DFT results

Within LAK on r2SCAN geometries, an O atom (bonded to 2 In and 1 Ga; 2.71 Å from the defect) at an O vacancy holding one H (charge -1; as H on metal; the missing O was bonded to 2 In and 2 Ga; nearest metals Ga at 1.6 Å, In at 2.1 Å, Ga at 2.2 Å, In at 2.8 Å and Zn at 3.4 Å) in amorphous In-Ga-Zn oxide (In:Ga:Zn = 3:2:1) (remark: such values missed their lab check; a learned potential made the glass; it may ionize in a larger cell; metals trap two of the electrons, and in HSE06 such forms are almost never as stable as charge +1; the sign means little, as η is near 1) is found to have a NQCC C_Q for ¹⁷O of 4.52 MHz.